Computed values

Compound, Symmetry, Theory, Energy relative to the composition-weighted average of Sc2O3 and Ga2O3 in their R-3c forms [meV/atom]
ScGa3O6, #146, r2SCAN, 25.05